DFT results

crystal & space group & system & theory & remark & result \\
\hline
MoW$_{2}$S$_{6}$ & P1 & substitutional chlorine impurity at the sulfur site ($\mathrm{Cl_{S}}$) (site 5 of 6), 1-in-24 replacement & r2SCAN+D3(BJ) & - & substitution energy 1.28 eV \\
CuPt$_{8}$Y$_{3}$ & P1 & neutral oxygen at an interstitial site ($\mathrm{O_{i}}$), 36-atom supercell, referenced to the pure elements & SevenNet-l3i5 (machine-learned potential) & - & defect formation enthalpy ΔH$_{f}$ -2.46 eV \\
Co4B6O13 & I-43m & Bi substituting for Co, 1 in 8 & r²SCAN & not the ground state & unit-cell edge length a 7.504 angstrom; average distance from the dopant site to its 4 nearest neighbors 2.317 angstrom; relative variation of the volume per atom 1.508 % \\
Co$_{4}$FeNb & F$\bar{4}$3m & neutral cobalt vacancy ($\mathrm{V_{Co}}$), 24-atom supercell, referenced to the pure elements & MACE-MPA-0 (machine-learned potential) & - & defect formation enthalpy ΔH$_{f}$ 1.62 eV \\
Hf3N2O3 & Cmc21 & S substituting for N (3-fold site), 1 in 8 & LDA & doubtful: it includes the strain energy of another functional's geometry & substitution energy 2.26 eV \\
Ga$_{6}$NP$_{5}$ & C222 & neutral gallium vacancy ($\mathrm{V_{Ga}}$) (next to 1 N), calculated in a cell of 24 atoms & r²SCAN & - & largest host-atom relaxation distance 0.381 angstrom \\
BiNO$_{4}$ & Aem2 & isolated sheet, thickness 1 layer & HSE06+D3 & - & VBM depth below vacuum 9.36 eV \\
TeP2O6F2 & P-3 & - & HSE06+D3 & - & average volume per atom 14.6 Å³ per atom \\
Cu$_{2}$NiPd$_{3}$ & P4/mmm & (110)-oriented surface, thickness t = 4.1 Å & r²SCAN & - & E$_{vac}$ − E$_{F}$ 4.98 eV \\
Ag$_{5}$La & F$\bar{4}$3m & - & r2SCAN+D4 & - & density of states within about 0.4 eV of the Fermi energy 0.482 states/eV per atom \\
GaIn$_{3}$Sr$_{2}$O$_{8}$ & R$\bar{3}$m & - & MACE-MPA-0 (machine-learned potential) & - & modulus of rigidity (Hill average) 32.00 GPa; Young's modulus E in the Hill approximation 87.64 GPa; highest phonon frequency at q = 0 for the cell used in the calculation 575.6 1/cm; E$_{mix}$ (ref. SrIn$_{2}$O$_{4}$ and SrGa$_{2}$O$_{4}$, both Fd$\bar{3}$m) 8.522 meV atom⁻¹; Poisson's ratio (Hill) 0.369; longitudinal sound velocity v$_{l}$ (polycrystalline) 5.229 km/s \\
RhNiF$_{6}$ & R$\bar{3}$ & (10$\bar{1}$0)-oriented surface, thickness t = 5.7 Å & r2SCAN+rVV10 & - & EA 7.70 eV \\